compound & symmetry & method & result \\
\hline
Rh2Pt3 & I4/mmm & r2SCAN meta-GGA & principal EFG component Vzz at the Rh site -0.94 ×10²¹ V/m²; ηQ(Rh) 0.00 \\
monoclinic Bi2CeCs2Se6 & #12 & r2SCAN+rVV10 & principal EFG component Vzz at the Cs site -10.8 ×10²¹ V/m²; ηQ(Cs) 0.14; unsigned quadrupole coupling constant (QCC) of Cs 0.892 MHz; highest ν_NQR(Cs) 0.191 MHz; principal EFG component Vzz at the Ce site 4.38 ×10²¹ V/m²; ηQ(Ce) 0.19 \\
orthorhombic InNi2Ca & #51 & r2SCAN meta-GGA & principal EFG component Vzz at the Ca site 1.23 ×10²¹ V/m²; ηQ(Ca) 0.32; unsigned quadrupole coupling constant (QCC) of Ca 1.21 MHz; highest ν_NQR(Ca) 0.258 MHz; principal EFG component Vzz at the In site 7.43 ×10²¹ V/m²; ηQ(In) 0.89 \\
rhombohedral Ca2MgB2O6 & #166 & r2SCAN meta-GGA & principal EFG component Vzz at the Ca site 2.67 ×10²¹ V/m²; ηQ(Ca) 0.00; unsigned quadrupole coupling constant (QCC) of Ca 2.64 MHz; highest ν_NQR(Ca) 0.565 MHz; principal EFG component Vzz at the Mg site -0.70 ×10²¹ V/m²; ηQ(Mg) 0.00 \\
orthorhombic GaNi12B5 & #71 & r2SCAN meta-GGA & principal EFG component Vzz at the Ga site -3.95 ×10²¹ V/m²; ηQ(Ga) 0.57; unsigned quadrupole coupling constant (QCC) of Ga 16.3 MHz; highest ν_NQR(Ga) 8.60 MHz \\
monoclinic K5OCl & #15 & r2SCAN+rVV10 & principal EFG component Vzz at the O site -0.83 ×10²¹ V/m²; ηQ(O) 0.54; unsigned quadrupole coupling constant (QCC) of O 0.514 MHz; highest ν_NQR(O) 0.147 MHz; principal EFG component Vzz at the Cl site -1.04 ×10²¹ V/m²; ηQ(Cl) 0.59 \\
orthorhombic NbFeTe2 & #53 & r2SCAN+rVV10 & principal EFG component Vzz at the Fe site 6.71 ×10²¹ V/m²; ηQ(Fe) 0.36; principal EFG component Vzz at the Nb site 7.58 ×10²¹ V/m²; ηQ(Nb) 0.21; unsigned quadrupole coupling constant (QCC) of Nb 58.7 MHz; highest ν_NQR(Nb) 9.74 MHz \\
monoclinic GaInAg4 & #12 & r2SCAN meta-GGA & principal EFG component Vzz at the Ga site 6.18 ×10²¹ V/m²; ηQ(Ga) 0.30; unsigned quadrupole coupling constant (QCC) of Ga 25.6 MHz; highest ν_NQR(Ga) 13.0 MHz \\
cubic Sc4Si3 & #220 & r2SCAN meta-GGA & principal EFG component Vzz at the Sc site -0.35 ×10²¹ V/m²; ηQ(Sc) 0.00; unsigned quadrupole coupling constant (QCC) of Sc 1.86 MHz; highest ν_NQR(Sc) 0.399 MHz; principal EFG component Vzz at the Si site 2.08 ×10²¹ V/m²; ηQ(Si) 0.00 \\
tetragonal Sn2IrSrGe & #107 & r2SCAN meta-GGA & principal EFG component Vzz at the Ge site -12.4 ×10²¹ V/m²; ηQ(Ge) 0.00; unsigned quadrupole coupling constant (QCC) of Ge 58.9 MHz; highest ν_NQR(Ge) 9.82 MHz \\
monoclinic RuLaSr2O6 & #14 & r2SCAN meta-GGA & principal EFG component Vzz at the Sr site -5.05 ×10²¹ V/m²; ηQ(Sr) 0.26; unsigned quadrupole coupling constant (QCC) of Sr 37.2 MHz; highest ν_NQR(Sr) 6.17 MHz; principal EFG component Vzz at the La site 3.45 ×10²¹ V/m²; ηQ(La) 0.34 \\
tetragonal Cu3PdHf2 & #99 & r2SCAN meta-GGA & principal EFG component Vzz at the Pd site -3.95 ×10²¹ V/m²; ηQ(Pd) 0.00; unsigned quadrupole coupling constant (QCC) of Pd 63.0 MHz; highest ν_NQR(Pd) 18.9 MHz \\
monoclinic Pd3NiZrHf2As4 & #6 & r2SCAN meta-GGA & principal EFG component Vzz at the Zr site -3.15 ×10²¹ V/m²; ηQ(Zr) 0.32; unsigned quadrupole coupling constant (QCC) of Zr 13.4 MHz; highest ν_NQR(Zr) 3.94 MHz; principal EFG component Vzz at the Ni site -2.47 ×10²¹ V/m²; ηQ(Ni) 0.28 \\
orthorhombic CdLiK2Br5 & #36 & r2SCAN+rVV10 & principal EFG component Vzz at the Li site 0.102 ×10²¹ V/m²; ηQ(Li) 0.64; unsigned quadrupole coupling constant (QCC) of Li 0.098 MHz; highest ν_NQR(Li) 0.052 MHz; principal EFG component Vzz at the Cd site -5.95 ×10²¹ V/m²; ηQ(Cd) 0.53 \\
tetragonal Au6Mg & #123 & r2SCAN meta-GGA & principal EFG component Vzz at the Mg site -0.20 ×10²¹ V/m²; ηQ(Mg) 0.00; unsigned quadrupole coupling constant (QCC) of Mg 0.956 MHz; highest ν_NQR(Mg) 0.287 MHz \\
triclinic Si2Te2I & #2 & r2SCAN+rVV10 & principal EFG component Vzz at the I site 70.0 ×10²¹ V/m²; ηQ(I) 0.09; unsigned quadrupole coupling constant (QCC) of I 1165 MHz; highest ν_NQR(I) 349 MHz \\
tetragonal MgCa2Ba & #139 & r2SCAN meta-GGA & principal EFG component Vzz at the Ba site -0.41 ×10²¹ V/m²; ηQ(Ba) 0.00; unsigned quadrupole coupling constant (QCC) of Ba 2.36 MHz; highest ν_NQR(Ba) 1.18 MHz; principal EFG component Vzz at the Mg site 0.25 ×10²¹ V/m²; ηQ(Mg) 0.00 \\
As4O5Cl2 & P21/c & r2SCAN+rVV10 & principal EFG component Vzz at the Cl site 19.9 ×10²¹ V/m²; ηQ(Cl) 0.18; unsigned quadrupole coupling constant (QCC) of Cl 39.3 MHz; highest ν_NQR(Cl) 19.8 MHz \\
tetragonal Ru2CaSi2 & #139 & r2SCAN meta-GGA & principal EFG component Vzz at the Ca site -3.70 ×10²¹ V/m²; ηQ(Ca) 0.00; unsigned quadrupole coupling constant (QCC) of Ca 3.65 MHz; highest ν_NQR(Ca) 0.782 MHz; principal EFG component Vzz at the Ru site 9.64 ×10²¹ V/m²; ηQ(Ru) 0.00 \\
orthorhombic Cr3V2Si3 & #72 & r2SCAN meta-GGA & principal EFG component Vzz at the V site -1.69 ×10²¹ V/m²; ηQ(V) 0.58; unsigned quadrupole coupling constant (QCC) of V 2.12 MHz; highest ν_NQR(V) 0.438 MHz \\
orthorhombic Y4C2As & #63 & r2SCAN meta-GGA & principal EFG component Vzz at the C site 0.36 ×10²¹ V/m²; ηQ(C) 0.87; principal EFG component Vzz at the As site -8.45 ×10²¹ V/m²; ηQ(As) 0.32; unsigned quadrupole coupling constant (QCC) of As 63.5 MHz; highest ν_NQR(As) 32.3 MHz \\
tetragonal AuNi2FeN & #123 & r2SCAN meta-GGA & principal EFG component Vzz at the Fe site -4.01 ×10²¹ V/m²; ηQ(Fe) 0.00; principal EFG component Vzz at the Ni site 3.63 ×10²¹ V/m²; ηQ(Ni) 0.57; unsigned quadrupole coupling constant (QCC) of Ni 14.2 MHz; highest ν_NQR(Ni) 7.49 MHz \\
Na3Tl4AgI8 & R-3m & r2SCAN+rVV10 & principal EFG component Vzz at the Na site 0.106 ×10²¹ V/m²; ηQ(Na) 0.41; unsigned quadrupole coupling constant (QCC) of Na 0.265 MHz; highest ν_NQR(Na) 0.136 MHz; principal EFG component Vzz at the Ag site 0.34 ×10²¹ V/m²; ηQ(Ag) 0.00 \\
triclinic C13H9BrO & #2 & r2SCAN+rVV10 & principal EFG component Vzz at the O site -18.1 ×10²¹ V/m²; ηQ(O) 0.24; unsigned quadrupole coupling constant (QCC) of O 11.2 MHz; highest ν_NQR(O) 3.32 MHz; principal EFG component Vzz at the Br site 72.5 ×10²¹ V/m²; ηQ(Br) 0.14 \\